Simulation summary

* CuZn2GaTe4 in I-42m: the study of doping limits (r2SCAN+rVV10, against HSE06's band edges) upper limit of the Fermi level under n-type doping, measured down from the CBM 0.91 eV, p-type pinning energy relative to the VBM 0.04 eV, max(n-type doping limit below CBM, p-type doping limit above VBM) 0.91 eV
* InAlO3 in P63/mmc: the study of doping limits (r2SCAN, against HSE06's band edges) upper limit of the Fermi level under n-type doping, measured down from the CBM -0.65 eV, p-type pinning energy relative to the VBM 0.77 eV, doping limit (lesser of n-type and p-type) -0.65 eV
* DyTaO4 in C2/c: the study of doping limits (r2SCAN, against HSE06's band edges) upper limit of the Fermi level under n-type doping, measured down from the CBM 0.45 eV, p-type pinning energy relative to the VBM 1.13 eV
* CdZnSe2 in I-42d: the study of doping limits (r2SCAN, against HSE06's band edges) upper limit of the Fermi level under n-type doping, measured down from the CBM -0.606 eV, p-type pinning energy relative to the VBM -0.29 eV